Simulation summary

crystal; symmetry; system; functional; remark; result; expt.
Ca₄AsS₂Cl; No. 139; -; mTASK; -; calculated VBM–CBM gap 2.88 eV; -
9R-BaRuO₃; -; ε_[0001] = +0.8%, uniaxial; DFT-r2SCAN; -; mean transverse strain ε_trans -0.221 %; -
ZrTiGe₂Si₂; No. 5; -; DFT-r2SCAN; -; intrinsic resistivity at 300 K 15.2 μΩ-cm; -
MgZn4SeTe4; Imm2; +2.4% uniaxial strain along [001]; DFT-r2SCAN; -; "cell length a 4.272 Å; unit cell dimension b 4.274 Å; lattice parameter c 31.23 Å; volumetric mass density 5.098 g/cm3; mean nearest-neighbour distance 2.623 Å; minimum first-shell distance around Zn 2.523 Å"; -
AgAlS2; P63/mmc; -; DFT-PBEsol; -; "lowest zone-center optical phonon frequency (negative if imaginary) 16.56 cm⁻¹; direction-averaged optical dielectric constant 7.278; mean long-wavelength refractive index 2.698; ne − no 0.243"; AgAlS2 (chalcopyrite, I-42d): refractive index 2.3
ordered Sn₀.₂₅Ge₀.₃₇₅Si₀.₃₇₅; No. 160; -; DFT-PBEsol; -; bulk elastic modulus 66 GPa; -
SrAgO₂; No. 123; +1.6% axial strain along [001] at fixed cross-section; DFT (LDA); -; lowest zone-center optical phonon frequency (negative if imaginary) 85.55 cm⁻¹; -
CdZn3S4; P-4m2; -; Stillinger-Weber (force field); without LO-TO splitting; highest optical phonon frequency at Γ 462 cm⁻¹; -